Computed values

| Formula | Case | Method | Remark | Result |
|---|---|---|---|---|
| gaseous Si(nBu)F3 | name: butyltrifluorosilane | G0W0@ωB97X-D3(BJ)//ωB97X-D3(BJ) | not checked against measurements | IE of occupied level 17, numbered from the top with degenerate levels merged 21.5 eV; IE of occupied level 18, numbered from the top with degenerate levels merged 23.9 eV; IE of occupied level 19, numbered from the top with degenerate levels merged 25.8 eV; IE of occupied level 20, numbered from the top with degenerate levels merged 37.6 eV; IE of occupied level 21, numbered from the top with degenerate levels merged 38.4 eV |
| gaseous 1,3-C4F6 | name: hexafluoro-1,3-butadiene | G0W0@ωB97X-D3(BJ)//ωB97X-D3(BJ) | not checked against measurements | IE of occupied level 17, numbered from the top with degenerate levels merged 39.0 eV; IE of occupied level 18, numbered from the top with degenerate levels merged 40.8 eV |